{"formula": "Ta3Nb2VC6", "sg": "C2/m", "case": "neutral C vacancy (site 2 of 2), 36-atom cell", "xc": "rev-vdW-DF2", "average DOS within approximately ±0.4 eV of the Fermi level [states/eV per atom]": 0.403}
{"formula": "YPd2Sb", "sg": "P63/mmc, no. 194", "case": "neutral interstitial B atom, supercell size: 32 atoms", "xc": "DFT (r2SCAN)", "average DOS within approximately ±0.4 eV of the Fermi level [states/eV per atom]": 0.475}
{"formula": "Co2Ni3Cu2", "sg": "Cm, no. 8", "xc": "v2-sregTM", "average DOS within approximately ±0.4 eV of the Fermi level [states/eV per atom]": 0.966, "spin polarization around the Fermi energy [%]": -64.72, "largest local magnetic moment (spin contribution) [Bohr magnetons]": 1.769}
{"formula": "La6SbTe3S2", "sg": "C2/m, no. 12", "xc": "DFT (r2SCAN)", "average DOS within approximately ±0.4 eV of the Fermi level [states/eV per atom]": 0.519}
{"formula": "Ca5NbN4F2", "sg": "Amm2, no. 38", "xc": "SCAN+rVV10", "average DOS within approximately ±0.4 eV of the Fermi level [states/eV per atom]": 0.195}
{"formula": "Ti2AlN MAX phase", "case": "Rh on the Al site, 25% Rh-doped", "xc": "N12", "average DOS within approximately ±0.4 eV of the Fermi level [states/eV per atom]": 0.543}
{"formula": "Ni12AlSi3", "sg": "P4/mmm, no. 123", "case": "Pt on the Ni site (site 3 of 5), 4.17% Pt-doped", "xc": "TASK", "average DOS within approximately ±0.4 eV of the Fermi level [states/eV per atom]": 0.767}
{"formula": "SrIr2B2", "sg": "Fddd, no. 70", "case": "neutral B vacancy defect, supercell size: 30 atoms", "xc": "DFT (r2SCAN)", "average DOS within approximately ±0.4 eV of the Fermi level [states/eV per atom]": 0.232}
{"formula": "Sr2Ir2GaSi", "sg": "P4mm", "case": "As substituting for Si, 1 in 4", "xc": "DFT (r2SCAN)", "average DOS within approximately ±0.4 eV of the Fermi level [states/eV per atom]": 0.476}
{"formula": "Mg2Si", "sg": "Pnma, no. 62", "xc": "vdW-DF2", "average DOS within approximately ±0.4 eV of the Fermi level [states/eV per atom]": 0.213}
{"formula": "Sr4Zn3Si", "sg": "Pmm2", "case": "Ga substituting for Zn (site 1 of 3), 1 in 12", "xc": "DFT (PBEsol)", "average DOS within approximately ±0.4 eV of the Fermi level [states/eV per atom]": 0.771}
{"formula": "Hf2Bi3Sb3", "sg": "Cm, no. 8", "xc": "DFT (PBEsol)", "average DOS within approximately ±0.4 eV of the Fermi level [states/eV per atom]": 0.477, "Voigt–Reuss–Hill shear modulus [GPa]": 39.37, "VRH-averaged elastic modulus E [GPa]": 100.6, "maximum zone-centre vibrational frequency of the computational cell [cm⁻¹]": 158.3, "HfBi3–HfSb3 mixing energy (Cmcm endmembers as reference) [meV atom⁻¹]": 9.466, "ν_VRH": 0.277}
{"formula": "La6Sc3Pd2Ir10Sb9", "sg": "C222, no. 21", "case": "near pair", "xc": "DFT (r2SCAN)", "average DOS within approximately ±0.4 eV of the Fermi level [states/eV per atom]": 0.618, "binding energy Eb of the defect pair (negative for attraction) [eV]": -0.062}
{"formula": "ScFe4Ga", "sg": "F-43m, no. 216", "case": "W on the Sc site, substituted fraction x = 1/4", "xc": "HISS", "average DOS within approximately ±0.4 eV of the Fermi level [states/eV per atom]": 0.330, "spin polarization around the Fermi energy [%]": -17.83, "net spin magnetic moment per cell [Bohr magnetons]": 40.7, "largest local magnetic moment (spin contribution) [Bohr magnetons]": 3.012}
{"formula": "La2Rh4CuSn3", "sg": "P-4m2, no. 115", "xc": "DFT (r2SCAN)", "average DOS within approximately ±0.4 eV of the Fermi level [states/eV per atom]": 0.574}
{"formula": "PbO2", "sg": "Pnma, no. 62", "case": "Hf on the Pb site, substituted fraction x = 1/8", "xc": "DFT (PBEsol)", "remark": "doubtful: the average over energy may be far from the value at the Fermi level itself, and can even change the other way", "average DOS within approximately ±0.4 eV of the Fermi level [states/eV per atom]": 0.437}
{"formula": "LaPdCuSn2", "sg": "Cmme, no. 67", "case": "Pt on the Pd site, substituted fraction x = 1/6", "xc": "DFT (r2SCAN)", "average DOS within approximately ±0.4 eV of the Fermi level [states/eV per atom]": 0.412}
{"formula": "TiMo3Se6Te2", "sg": "Imm2, no. 44", "xc": "rVV10", "average DOS within approximately ±0.4 eV of the Fermi level [states/eV per atom]": 0.504}
{"formula": "rock salt LaTe", "xc": "BEEF-vdW", "average DOS within approximately ±0.4 eV of the Fermi level [states/eV per atom]": 0.902}
{"formula": "Zr4Co3NiGe4", "sg": "I-42m, no. 121", "xc": "DFT (PBEsol)", "average DOS within approximately ±0.4 eV of the Fermi level [states/eV per atom]": 0.753, "spin polarization around the Fermi energy [%]": -1.24, "largest local magnetic moment (spin contribution) [Bohr magnetons]": 0.198, "ZrCoGe–ZrNiGe mixing energy (P4/nmm endmembers as reference) [meV atom⁻¹]": 8.161}
{"formula": "In7Sn2", "sg": "P-31m", "case": "Pb substituting for Sn, 1 in 6", "xc": "MS-PBEl", "average DOS within approximately ±0.4 eV of the Fermi level [states/eV per atom]": 0.465}
{"formula": "Mg4NiCu2", "sg": "R-3m", "case": "Zn substituting for Ni, 1 in 4", "xc": "DFT (PBEsol)", "average DOS within approximately ±0.4 eV of the Fermi level [states/eV per atom]": 0.356}
{"formula": "TiMo3C2N2", "sg": "P-6m2", "xc": "DFT (LDA)", "average DOS within approximately ±0.4 eV of the Fermi level [states/eV per atom]": 0.526}
{"formula": "LaCoNi", "sg": "P-6m2, no. 187", "xc": "DFT (LDA)", "remark": "doubtful: the average over energy may be far from the value at the Fermi level itself, and can even change the other way", "average DOS within approximately ±0.4 eV of the Fermi level [states/eV per atom]": 1.311}
{"formula": "TiTaCr4", "sg": "F-43m, no. 216", "case": "Nb on the Ti site, substituted fraction x = 1/4", "xc": "hybrid DFT (HSE06)", "average DOS within approximately ±0.4 eV of the Fermi level [states/eV per atom]": 0.442}
{"formula": "TiNb2Ge6", "sg": "C222, no. 21", "case": "Sn on the Ge site (next to 5 Ge, 2 Nb and 3 Ti), substituted fraction x = 1/24", "xc": "HISS", "average DOS within approximately ±0.4 eV of the Fermi level [states/eV per atom]": 0.241}
{"formula": "Zr2WTi2C5", "sg": "R3m", "xc": "BEEF-vdW", "average DOS within approximately ±0.4 eV of the Fermi level [states/eV per atom]": 0.266}
{"formula": "KCu4S3", "sg": "P4/mmm, no. 123", "xc": "DFT (r2SCAN)", "average DOS within approximately ±0.4 eV of the Fermi level [states/eV per atom]": 0.510}
{"formula": "Ta2AlC MAX phase", "sg": "P63/mmc, no. 194", "case": "Re on the Al site, substituted fraction x = 1/8", "xc": "HISS+SOC", "average DOS within approximately ±0.4 eV of the Fermi level [states/eV per atom]": 0.288}
{"formula": "Cu2InFeSe4", "sg": "I-42m, no. 121", "case": "Ag on the Cu site, substituted fraction x = 1/8", "xc": "DFT (r2SCAN)", "average DOS within approximately ±0.4 eV of the Fermi level [states/eV per atom]": 0.357, "spin polarization around the Fermi energy [%]": -15.71, "net spin magnetic moment per cell [Bohr magnetons]": 18.28, "largest local magnetic moment (spin contribution) [Bohr magnetons]": 3.594}
{"formula": "La2Rh3Ge", "sg": "P63/mmc, no. 194", "xc": "vdW-DF-C09", "average DOS within approximately ±0.4 eV of the Fermi level [states/eV per atom]": 0.660}
{"formula": "ZrCu4Al", "sg": "F-43m, no. 216", "xc": "PBEsol+SOC", "average DOS within approximately ±0.4 eV of the Fermi level [states/eV per atom]": 0.556}